Calculated properties

According to HSE06@PBE, ordered Mg$_{0.2}$Hg$_{0.4}$Zn$_{0.4}$S (No. 44) has a calculated smallest direct gap of 2.024 eV.
At the HSE06@PBE level, Al$_2$GaAs$_3$ (No. 156) shows a calculated smallest direct gap of 1.895 eV.
According to optB86b-vdW, PbGeSi$_{14}$ (No. 111) (ε_[001] = +1.6%, uniaxial) (remark: doubtful: the gap is so narrow that the bands may be crossed or inverted) has a calculated smallest direct gap of 0.039 eV.
According to r2SCAN+D3(BJ), AlGa$_2$B$_3$N$_6$ (No. 38) has a calculated smallest direct gap of 2.538 eV.